crystal & space group & system & functional & remark & result \\
\hline
polar orthorhombic HfO2 & Pca21, #29 & Sc–Sc complex (Sc_Hf–Sc_Hf) & HSE06 & - & binding energy (EF at midgap, positive if bound) -0.17 eV; binding energy (EF at the CBM, positive if bound) -0.17 eV; binding energy (neutral pair from neutral constituents, positive if bound) 1.05 eV \\
baddeleyite (ZrO2) & - & La–Hf complex (La_Zr–Hf_Zr) & HSE06 & the host may rearrange around Hf_Zr–La_Zr(+1); the host may rearrange around La_Zr(+1) & binding energy ((Hf_Zr-La_Zr)^{+1} from Hf_Zr^{0} + La_Zr^{+1}, positive if bound) 0.02 eV \\
cubic Sc2O3 & Ia-3 & N on O's site next to interstitial H & HSE06 & N_O–H_i(+5) may not be converged & binding energy ((N_O-H_i)^{+5} from N_O^{+4} + H_i^{+1}, positive if bound) -0.73 eV \\
CuAu-I ordered InGaAs2 & P-4m2 & Si on Ga's site next to a vacancy of Ga, an ordered alloy & HSE06 & Si_Ga–v_Ga can rearrange into a lower defect; v_Ga can rearrange into a lower defect & binding energy ((Si_Ga-Va_Ga)^{-1} from Si_Ga^{+1} + Va_Ga^{-2}, positive if bound) 0.71 eV \\